Simulation summary

Within SCAN0, substitutional P on the S site (P$_\text{S}$) (5-fold site) in Ba$_{6}$ZrS$_{8}$ (space group Fm$\bar{3}$m) (1 in 16) is found to have a theoretical max. energy gap near E$_{F}$ of 2.178 eV, a theoretical highest occupied to lowest unoccupied eigenvalue gap of 0.000 eV, a total magnetic moment per cell of 1 μB and a largest local spin magnetic moment μ$_{spin}$ of 0.352 μB.

Within DD-r2SCANH, a neutral Sb vacancy (V$_\text{Sb}$) (next to 2 Al and 2 In) in InAl$_{3}$AsSb$_{3}$ (space group Pm) (32-atom cell) is found to have a theoretical max. energy gap near E$_{F}$ of 0.567 eV, a total magnetic moment per cell of 0.983 μB and a largest local spin magnetic moment μ$_{spin}$ of 0.056 μB.